DFT results

At the LAK on r2SCAN geometries level, an O atom (neighbours In at 2.13 Å (which has 4 O), In at 2.21 Å (4 O), In at 2.28 Å (5 O), In at 2.29 Å (6 O); 3.08 Å from the defect) at an O vacancy (charge +1; the missing O was bonded to 4 In; nearest metals In at 2.2 Å, In at 2.3 Å, In at 2.5 Å, In at 2.5 Å and Ga at 3.5 Å) in low-density amorphous InGaZnO4 (5.53 g/cm³) (remark: a learned potential made the glass; this form is never the stable one in HSE06) shows an integrated s spin density within the atom's PAW sphere of 0.011 electrons and a p contribution to the atom's net spin in its projector augmented-wave (PAW) sphere of 0.090 electrons.

According to HSE06 on r2SCAN geometries, a Zn atom (neighbours O at 1.94, 1.97, 2.01 and 2.08 Å; nearest metal Zn at 2.86 Å; 4.21 Å from the defect) at interstitial H (charge 0; as H on metal; nearest metals Zn at 1.7 Å, Zn at 1.8 Å, Zn at 3.0 Å, Zn at 3.2 Å and Zn at 3.3 Å) in amorphous Ga-Zn-O with Ga:Zn = 1:5 (remark: a learned potential made the glass; this form is never the stable one in HSE06) has an integrated s spin density within the atom's PAW sphere of -0.002 electrons, a p contribution to the atom's net spin in its projector augmented-wave (PAW) sphere of 0.000 electrons and a d contribution to the atomic spin moment inside the PAW sphere of 0.005 electrons.

At the HSE06 on r2SCAN geometries level, an H atom (neighbours Ga at 1.77 Å (which has 4 O), Ga at 1.94 Å (4 O); nearest O at 1.54 and 2.28 Å) at interstitial H (charge 0; as H on metal; nearest metals Ga at 1.8 Å, Ga at 1.9 Å, Ga at 2.4 Å, Ga at 2.9 Å and Ga at 3.0 Å) in am-Ga2O3 (remark: a learned potential made the glass; the structure isn't a minimum in HSE06; this form is never the stable one in HSE06) shows an integrated s spin density within the atom's PAW sphere of 0.216 electrons.

At the HSE06 on r2SCAN geometries level, an O atom (neighbours Ga at 1.83 Å (which has 4 O), Ga at 1.86 Å (4 O); H at 2.22 Å; 2.22 Å from the defect) at interstitial H (charge 0; as H on metal; nearest metals Zn at 1.7 Å, Ga at 2.1 Å, Ga at 2.6 Å, Ga at 2.7 Å and Ga at 3.1 Å) in amorphous In-Ga-Zn-O (In:Ga:Zn = 1:4:1) (remark: a learned potential made the glass; this form is never the stable one in HSE06) shows an integrated s spin density within the atom's PAW sphere of 0.004 electrons and a p contribution to the atom's net spin in its projector augmented-wave (PAW) sphere of 0.075 electrons.

At the r2SCAN meta-GGA level, an O atom (neighbours Ga at 1.85 Å (which has 3 O), In at 2.26 Å (6 O), In at 2.35 Å (6 O), In at 2.51 Å (7 O); 3.23 Å from the defect) at an O vacancy (charge +1; the missing O was bonded to 3 In and 1 Ga; nearest metals In at 1.9 Å, Ga at 2.0 Å, In at 2.7 Å, In at 2.7 Å and In at 3.6 Å) in amorphous In-Ga-Zn oxide (In:Ga:Zn = 3:1:1) (remark: a learned potential made the glass; this form is never the stable one in HSE06) shows an integrated s spin density within the atom's PAW sphere of 0.003 electrons and a p contribution to the atom's net spin in its projector augmented-wave (PAW) sphere of 0.041 electrons.

According to HSE06 on r2SCAN geometries, an O atom (neighbours Ga at 1.80 Å (which has 3 O), Zn at 1.98 Å (5 O), Zn at 1.98 Å (5 O); 2.04 Å from the defect) at an O vacancy holding one H (charge 0; as H on metal; the missing O was bonded to 2 Ga and 1 Zn; nearest metals Ga at 1.6 Å, Ga at 1.8 Å, Zn at 2.1 Å, Ga at 3.2 Å and Ga at 3.3 Å) in amorphous Ga-Zn-O with Ga:Zn = 2:1 (remark: a learned potential made the glass; this form is never the stable one in HSE06) has an integrated s spin density within the atom's PAW sphere of 0.003 electrons and a p contribution to the atom's net spin in its projector augmented-wave (PAW) sphere of 0.066 electrons.

At the HSE06 on r2SCAN geometries level, a Ga atom (neighbours O at 1.92, 1.94, 1.96, 2.01 and 2.02 Å; nearest metal Ga at 3.00 Å; 3.81 Å from the defect) at an O vacancy (charge +1; the missing O was bonded to 2 Ga and 1 Zn; nearest metals Ga at 1.6 Å, Ga at 1.7 Å, Zn at 2.2 Å, Ga at 2.9 Å and Ga at 3.2 Å) in amorphous Ga-Zn oxide (Ga:Zn = 5:1) (remark: a learned potential made the glass; this form is never the stable one in HSE06) shows an integrated s spin density within the atom's PAW sphere of 0.003 electrons, a p contribution to the atom's net spin in its projector augmented-wave (PAW) sphere of 0.003 electrons and a d contribution to the atomic spin moment inside the PAW sphere of 0.001 electrons.

According to LAK on r2SCAN geometries, an O atom (neighbours Ga at 1.87 Å (which has 3 O), Zn at 2.01 Å (4 O), In at 2.22 Å (5 O), Ga at 2.23 Å (5 O); 2.87 Å from the defect) at an O vacancy (charge +1; the missing O was bonded to 2 Ga and 1 Zn; nearest metals Ga at 1.7 Å, Zn at 2.0 Å, Ga at 2.3 Å, Zn at 3.0 Å and In at 3.1 Å) in amorphous In-Ga-Zn-O (In:Ga:Zn = 2:1:2) (remark: a learned potential made the glass; it may ionize in a larger cell; this form is never the stable one in HSE06) has an integrated s spin density within the atom's PAW sphere of 0.008 electrons and a p contribution to the atom's net spin in its projector augmented-wave (PAW) sphere of 0.049 electrons.

According to r2SCAN meta-GGA, a Ga atom (neighbours O at 1.85, 1.87 and 1.90 Å; nearest metal Zn at 2.98 Å; 1.88 Å from the defect) with the most spin in its sphere at an O vacancy (charge +1; the missing O was bonded to 3 Ga; nearest metals Ga at 1.9 Å, Ga at 2.3 Å, Zn at 2.8 Å, Ga at 3.0 Å and Zn at 3.4 Å) in amorphous Ga-Zn-O with Ga:Zn = 1:1 (remark: a learned potential made the glass; this form is never the stable one in HSE06) has an integrated s spin density within the atom's PAW sphere of 0.143 electrons, a p contribution to the atom's net spin in its projector augmented-wave (PAW) sphere of 0.117 electrons and a d contribution to the atomic spin moment inside the PAW sphere of 0.003 electrons.

According to HSE06 on r2SCAN geometries, a Ga atom (neighbours O at 1.81, 1.82 and 1.93 Å; nearest metal Ga at 2.65 Å; 1.89 Å from the defect) with the most spin in its sphere at an O vacancy holding one H (charge 0; as H on metal; the missing O was bonded to 1 In, 2 Ga and 1 Zn; nearest metals Ga at 1.7 Å, Ga at 1.9 Å, Zn at 1.9 Å, In at 2.6 Å and Ga at 3.2 Å) in amorphous In-Ga-Zn-O (In:Ga:Zn = 1:3:6) (remark: a learned potential made the glass; this form is never the stable one in HSE06) has an integrated s spin density within the atom's PAW sphere of 0.056 electrons, a p contribution to the atom's net spin in its projector augmented-wave (PAW) sphere of 0.089 electrons and a d contribution to the atomic spin moment inside the PAW sphere of 0.015 electrons.

At the HSE06 on r2SCAN geometries level, an O atom (neighbours Ga at 1.83 Å (which has 4 O), In at 2.20 Å (6 O), In at 2.27 Å (6 O); H at 2.10 Å; 2.1 Å from the defect) at interstitial H (charge 0; as H on metal; nearest metals In at 2.3 Å, Ga at 2.3 Å, In at 2.4 Å, Ga at 2.4 Å and Ga at 2.9 Å) in amorphous In-Ga-Zn-O (In:Ga:Zn = 2:2:1) (remark: a learned potential made the glass; this form is never the stable one in HSE06) shows an integrated s spin density within the atom's PAW sphere of 0.008 electrons and a p contribution to the atom's net spin in its projector augmented-wave (PAW) sphere of 0.103 electrons.

At the r2SCAN meta-GGA level, an In atom (neighbours O at 2.03, 2.04, 2.20, 2.22 and 2.30 Å; H at 2.19 Å; nearest metal Ga at 3.07 Å; 2.19 Å from the defect) at an O vacancy holding two H (charge +1; as two H on metals; the missing O was bonded to 1 In and 2 Ga; nearest metals Ga at 1.8 Å, In at 2.4 Å, In at 3.1 Å, Ga at 3.3 Å and Ga at 3.4 Å) in amorphous In-Ga-O with In:Ga = 1:2 (remark: a learned potential made the glass; this form is never the stable one in HSE06) shows an integrated s spin density within the atom's PAW sphere of -0.003 electrons, a p contribution to the atom's net spin in its projector augmented-wave (PAW) sphere of -0.001 electrons and a d contribution to the atomic spin moment inside the PAW sphere of 0.003 electrons.

According to r2SCAN meta-GGA, an O atom (neighbours Ga at 1.85 Å (which has 4 O), Zn at 2.17 Å (5 O), In at 2.18 Å (5 O); H at 2.24 Å; 2.24 Å from the defect) at interstitial H (charge 0; as H on metal; nearest metals Zn at 1.8 Å, In at 2.4 Å, Ga at 2.7 Å, In at 3.0 Å and Ga at 3.1 Å) in amorphous In-Ga-Zn oxide (In:Ga:Zn = 10:1:1) (remark: a learned potential made the glass; this form is never the stable one in HSE06) has an integrated s spin density within the atom's PAW sphere of 0.006 electrons and a p contribution to the atom's net spin in its projector augmented-wave (PAW) sphere of 0.152 electrons.

At the HSE06 on r2SCAN geometries level, an In atom (neighbours O at 2.07, 2.10, 2.20, 2.26 and 2.31 Å; nearest metal Zn at 3.18 Å; 5.22 Å from the defect) at an O vacancy (charge +1; the missing O was bonded to 1 Ga and 3 Zn; nearest metals Ga at 1.8 Å, Zn at 1.9 Å, Zn at 2.4 Å, Zn at 2.4 Å and Zn at 3.3 Å) in amorphous In-Ga-Zn-O (In:Ga:Zn = 2:1:3) (remark: a learned potential made the glass; it may ionize in a larger cell; this form is never the stable one in HSE06) shows an integrated s spin density within the atom's PAW sphere of 0.002 electrons, a p contribution to the atom's net spin in its projector augmented-wave (PAW) sphere of 0.001 electrons and a d contribution to the atomic spin moment inside the PAW sphere of 0.000 electrons.